Compound & Symmetry & Case & Method & Remark & Result \\
\hline
Ti2Pt2S3Se5 & Pm & +2.25% uniaxial strain along [001] & r²SCAN+D3(BJ) & - & volume 21 Å³ per atom \\
Ac2Lu2Te5S & Cm & (010) plane strained biaxially by -2.4% & BEEF-vdW & without LO-TO splitting & highest zone-center phonon 204 cm⁻¹ \\
D022 VPt3 & - & under biaxial strain of +3% in the (100) plane, other dimensions fixed & MEAM (force field) & without LO-TO splitting & highest zone-center phonon 252 cm⁻¹ \\
Sc3MgGa2 & P4/mmm & - & DFT-HSE06 & - & bulk modulus 70 GPa \\